DFT results

compound	space group	case	method	Gd–O nearest-neighbour bond length for charge +1 [Å]	magnitude of the Gd displacement from its lattice site for defect charge +1 [Å]
ordered Mg0.5Zn0.5O	No. 26	Gd dopant on a Zn site (GdZn), chemically ordered alloy	HSE06 hybrid DFT	2.15	0.11